GW (G₀W₀@r2SCAN) run on stannite SnZnCu₂S₄, W substitutional on Sn, 1 in 5 (remark: doubtful) finished: calculated widest gap near the Fermi level = 0.314 eV, calculated gap between filled and empty levels = 0.314 eV
PBEsol+DMFT run on NiPt₅As (Pmmm, No. 47), Sn substitutional on As, 1 in 4 finished: largest lasting moment of a d shell in the paramagnet = 0.533 μB, largest instantaneous moment of a d shell = 1.064 μB
GGA-PBEsol run on Y8GeP3Te4 (R-3m), neutral Te interstitial, 32-atom cell finished: density of states within about 0.4 eV of the Fermi level = 0.334 states/eV per atom
r2SCAN+rVV10 run on Ba6PtNi (P-31c), (10-10) surface, 13.2 Å film finished: density of states within about 0.2 eV of the Fermi level = 0.828 states/eV per atom
HSE run on Cd₂STe (Pmn2₁, No. 31), (100)-oriented surface, 8.7 Å film finished: calculated smallest direct gap = 2.396 eV
HSE run on SnCaBa (Pnma, No. 62), (001)-oriented surface, 4.8 Å film finished: ionization energy = 2.35 eV
GGA-PBEsol run on SnInNi₃Se₂ (R3̄m, No. 166), neutral Sn-on-Ni antisite, 28-atom cell finished: density of states within about 0.4 eV of the Fermi level = 0.505 states/eV per atom
r2SCAN+rVV10 run on Ni₅Pt₃Fe₄ (Amm2, No. 38), neutral Pt vacancy (next to 6 Fe and 6 Ni), 24-atom cell finished: density of states within about 0.4 eV of the Fermi level = 0.772 states/eV per atom, spin polarisation near the Fermi level = -61.20 %, net spin moment of the cell = 34.83 μB, largest spin moment on one atom = 3.283 μB
GGA-PBEsol run on Ni3ZnSi2 (P6/mmm), Co substituting for Ni, 1 in 18 finished: density of states within about 0.4 eV of the Fermi level = 0.436 states/eV per atom
r2SCAN+SOC run on MoW (R3, No. 146), neutral Mo vacancy (12-fold site), 32-atom cell, Mo-rich finished: formation energy = 3.78 eV
r²SCAN run on Al₃InAs₂Sb₂ (Cmm2, No. 35), neutral As vacancy, 32-atom cell (remark: doubtful: the moment doesn't fit the electron count, so bands are partly filled on this k-mesh) finished: net spin moment of the cell = 0.778 μB, largest spin moment on one atom = 0.090 μB
LDA run on PbCdO₃ (R3̄, No. 148), (101̄1)-oriented surface, 9.3 Å film finished: ionization energy = 6.76 eV
GGA-PBEsol run on Ir₂FeW (I4/mmm, No. 139) finished: volume = 13.7 Å³/atom
PET-OMat-S (machine-learned potential) run on WHfN (P3m1, No. 156) finished: bulk modulus = 234 GPa
optB88-vdW run on HfZrAs2S2 (Imm2), (100) surface, 5.3 Å film finished: calculated band gap = 0.00 eV
r²SCAN run on Fe₃W₂P (P6₃/mmc, No. 194) finished: lattice constant a = 4.737 Å, lattice constant c = 7.694 Å
GFN1-xTB (tight binding) run on SiGe (P3m1, No. 156), Sb substitutional on Ge (site 1 of 3), 1 in 12 finished: calculated gap between filled and empty levels = 0.000 eV
PET-OMAD-S+D3(BJ) (machine-learned potential) run on Cd₄BeSe₂S₃ (C2, No. 5) finished: volume = 22.7 Å³/atom
r²SCAN run on TaHf₄Se₅Te₅ (P3m1, No. 156), neutral Te vacancy (site 3 of 5), 45-atom cell (remark: doubtful: the cells may differ in a second way, such as a distortion that only some of them made, so their differences needn't come from the stated change) finished: density of states within about 0.4 eV of the Fermi level = 0.315 states/eV per atom
GGA-PBEsol run on AlGa₂Mn₃ (Cmmm, No. 65) finished: volume = 12.7 Å³/atom
r²SCAN run on CrCoMgS₄ (Imma, No. 74), vanadium substitutional on Cr, 1 in 4 finished: net spin moment of the cell = 11 μB, largest spin moment on one atom = 2.852 μB
HISS run on Au₅PdCa₆ (Cmmm, No. 65), (010)-oriented surface, 7.5 Å film (remark: doubtful: it includes the strain energy of another functional's geometry) finished: surface energy = 0.62 J/m2
HSE run on ScMgSe₂ (R3m, No. 160), Cl substitutional on Se (site 1 of 2), 1 in 14 (remark: doubtful: the cells may differ in a second way, such as a distortion that only some of them made, so their differences needn't come from the stated change) finished: density of states within about 0.4 eV of the Fermi level = 0.311 states/eV per atom
GGA-PBEsol run on CdLi₂Ag₂Au₄ (C2/m, No. 12) finished: density of states within about 0.4 eV of the Fermi level = 0.262 states/eV per atom, energy of mixing from Au4Ag2Li3 and Au4Ag2Cd3 in the C2/m structure = -12.22 meV/atom